First-principles data

amorphous In-Zn-O with In:Zn = 1:2, In atom (bonded to 5 O; 3.52 Å from the defect) at interstitial H (charge -1; as a hydroxyl; nearest metals Zn at 2.5 Å, Zn at 2.6 Å, Zn at 2.7 Å, Zn at 2.8 Å and Zn at 2.9 Å) by DFT (r2SCAN) (remark: not checked against measurements; a learned potential made the glass; it may ionize in a larger cell; metals trap two of the electrons, and in HSE06 such forms are almost never as stable as charge +1; includes a lasting rearrangement of the glass; without the cell's charged background, about 0.2 eV higher per unit of positive charge; with the core hole its sign may differ) => In 1s BE shift (initial state only) vs. mean In BE of the defect-free film 0.32 eV, initial-state In 1s core-level binding energy shift relative to the same atom in the defect-free structure -0.03 eV
amorphous In-Ga-O with In:Ga = 3:1, In atom (bonded to 6 O; 2.82 Å from the defect) at interstitial H (charge +1; as a hydroxyl; nearest metals In at 2.4 Å, In at 2.6 Å, In at 2.6 Å, In at 2.8 Å and In at 2.9 Å) by DFT (r2SCAN) (remark: not checked against measurements; a learned potential made the glass; without the cell's charged background, about 0.2 eV higher per unit of positive charge; with the core hole its sign may differ) => In 1s BE shift (initial state only) vs. mean In BE of the defect-free film 0.21 eV, initial-state In 1s core-level binding energy shift relative to the same atom in the defect-free structure 0.23 eV
amorphous In-Zn-O with In:Zn = 2:1, In atom (bonded to 5 O; to 6 O without the defect; 2.75 Å from the defect) at an O vacancy holding two H (charge 0; as two H on metals; the missing O was bonded to 4 In; nearest metals In at 2.1 Å, In at 2.3 Å, In at 2.4 Å, In at 2.8 Å and Zn at 3.7 Å) by DFT (r2SCAN) (remark: not checked against measurements; a learned potential made the glass; with the core hole its sign may differ) => In 1s BE shift (initial state only) vs. mean In BE of the defect-free film 0.02 eV, initial-state In 1s core-level binding energy shift relative to the same atom in the defect-free structure 0.00 eV
amorphous In-Ga-O with In:Ga = 1:2, In atom (with a share of the trapped electrons; neighbours O at 2.09, 2.13, 2.15, 2.59 and 2.64 Å; nearest metal Ga at 2.57 Å; 3.07 Å from the defect) at an O vacancy holding one H (charge -1; as H on metal; the missing O was bonded to 1 In and 3 Ga; nearest metals Ga at 1.4 Å, Ga at 2.0 Å, Ga at 2.3 Å, In at 3.1 Å and Ga at 3.3 Å) by DFT (r2SCAN) (remark: not checked against measurements; a learned potential made the glass; metals trap two of the electrons, and in HSE06 such forms are almost never as stable as charge +1; without the cell's charged background, about 0.2 eV higher per unit of positive charge; with the core hole its sign may differ) => In 1s BE shift (initial state only) vs. mean In BE of the defect-free film 0.09 eV, initial-state In 1s core-level binding energy shift relative to the same atom in the defect-free structure -0.05 eV